Calculated properties

a free-standing (100) film of 6 cation layers cut from antipolar orthorhombic (Pbca) Hf0.5Zr0.5O2, indexed on a 10.0 × 5.2 × 5.1 Å cell, Hf and Zr in alternate planes, with 1 HCl taken up on each face per 27 Å² cell
functional: LDA on r2SCAN+rVV10 geometries
remark: not checked against measurements; sensitive to the arrangement of H
magnitude of the difference between its faces' vacuum levels: 0.00 eV